* Cd2AsI in R3m: HSE06 calculated smallest direct gap 0.519 eV
* KLiAu2S2 in Amm2, +1.6% biaxial strain in the (001) plane, other dimensions held: HSE06@PBE calculated band gap 2.74 eV
* Li$_{6}$SbBi in R$\bar{3}$m, #166, (0001) biaxial strain, ε$_{∥}$ = +1%, ε$_{⊥}$ = 0: PBEsol lowest optical phonon at the zone centre (negative if imaginary) 55.36 cm⁻¹
* ordered Cd$_{0.8}$Hg$_{0.2}$S in Cm, #8: Stillinger-Weber (force field) lowest optical phonon at the zone centre (negative if imaginary) 73.90 cm⁻¹
* HfTiN2 in P-6m2: PW91 calculated band gap 0.00 eV
* Rb$_{3}$CuO$_{2}$ in R$\bar{3}$c, #167, +2.25% shear, axes [0001] and [11$\bar{2}$0]: HSEsol calculated band gap 2.90 eV
* WSSe, freestanding sheet: PBE mean in-plane Young's modulus of the sheet 88.76 N/m
* fcc elemental rhodium: PBE bulk modulus 259 GPa; vs expt.: bulk modulus = 274.68 GPa
* Co$_{3}$GeSnS$_{2}$ in R$\bar{3}$m, #166, spins antiparallel between neighbouring (0001) planes: PBEsol density 7.333 g/cm³, mean distance to the nearest neighbour 2.270 Å
* ordered Ge$_{0.25}$Si$_{0.75}$C in P3m1, #156, (0001) biaxial strain, ε$_{∥}$ = -1.5%, ε$_{⊥}$ = 0: r2SCAN energy relative to the unstrained cell 9.596 meV/atom, mean in-plane stress, positive in tension -9.731 GPa
* ordered In$_{0.125}$Ga$_{0.75}$Al$_{0.125}$N in Cm, #8, +3% [100] uniaxial strain: PBEsol longest distance from Ga to its first shell of neighbours 2.035 Å, mean transverse strain -0.666 %
* stannic selenide (SnSe$_{2}$), freestanding sheet, +0.5% in-plane biaxial strain: PBEsol+D3(BJ) calculated band gap 0.74 eV
* ordered In$_{0.5}$Ga$_{0.5}$Sb in Cm, #8: r2SCAN density of states within about 0.2 eV of the Fermi level 0.376 states/eV per atom, mean Fermi velocity 9.506 10⁵ m/s
* Ba2CaTi3O9 in Cmmm: PBEsol (remark: without LO-TO splitting) highest zone-center phonon 773 cm⁻¹
* Pb3Ge5S3Se5, sheet: HSEsol calculated band gap 1.25 eV
* ordered Ge$_{0.375}$Si$_{0.625}$ in P3m1, #156, (0001) biaxial strain, ε$_{∥}$ = -1.5%, ε$_{⊥}$ = 0: PBEsol energy relative to the unstrained cell 6.825 meV/atom, mean in-plane stress, positive in tension -3.546 GPa
* MgZn$_{6}$O$_{7}$ in Imm2, #44: r2SCAN+D4 (remark: doubtful: it includes the strain energy of another functional's geometry) formation energy -1.86 eV per atom
* Cu$_{6}$STe$_{5}$ in Pmm2, #25, (001) biaxial strain, ε = +0.5%: PBE+D3(BJ) volume 20.5 Å³ per atom
* ordered Mg$_{0.5}$Cd$_{0.5}$S$_{0.75}$Se$_{0.25}$ in Cmmm, #65, (010) biaxial strain, ε = +2%: PBE energy relative to the unstrained cell 5.771 meV/atom, mean in-plane stress, positive in tension 2.313 GPa
* GeSnO3 in Amm2: SevenNet-0 (machine-learned potential) volume 14.1 Å³ per atom
* 2H-silver nickel oxide in P6$_{3}$/mmc, #194: AM05 magnetic moment 0.14 μB per atom
* ordered Ba$_{0.5}$Sr$_{0.5}$TiO$_{3}$ in Amm2, #38, (010) biaxial strain, ε = +0.5%: rigid-ion Morse (force field) (remark: doubtful) energy relative to the unstrained cell 0.678 meV/atom, mean in-plane stress, positive in tension 1.722 GPa
* ordered WS$_{0.5}$Se$_{0.5}$Te in P3m1, #156, (0001) biaxial strain, ε = +1.5%: rev-vdW-DF2 hole mass (harmonic mean over directions) 0.748 m_e, energy relative to the unstrained cell 5.836 meV/atom, mean in-plane stress, positive in tension 2.807 GPa
* ZnC$_{2}$Se$_{2}$ in Pc, #7, (010) biaxial strain, ε = -2.4%: PBEsol energy relative to the unstrained cell 7.755 meV/atom, mean in-plane stress, positive in tension -3.074 GPa